Computed values

## CaAs2O6 (P-31m, trigonal), holes
r2SCAN with spin–orbit coupling results
remark: The holes are so heavy that they may hop rather than move in bands, which the calculation assumes
Seebeck coefficient at 300 K and a carrier concentration of 1e+18 cm⁻³: 820 μV/K
Seebeck coefficient at 300 K and a carrier concentration of 1e+19 cm⁻³: 621 μV/K
Seebeck coefficient at 300 K and a carrier concentration of 1e+20 cm⁻³: 423 μV/K
Seebeck coefficient at 300 K and a carrier concentration of 1e+21 cm⁻³: 226 μV/K

## ZrSnF6 (Fm-3m), electrons
r2SCAN with spin–orbit coupling results
Seebeck coefficient at 300 K and a carrier concentration of 1e+18 cm⁻³: -650 μV/K
Seebeck coefficient at 300 K and a carrier concentration of 1e+19 cm⁻³: -452 μV/K
Seebeck coefficient at 300 K and a carrier concentration of 1e+20 cm⁻³: -259 μV/K
Seebeck coefficient at 300 K and a carrier concentration of 1e+21 cm⁻³: -98 μV/K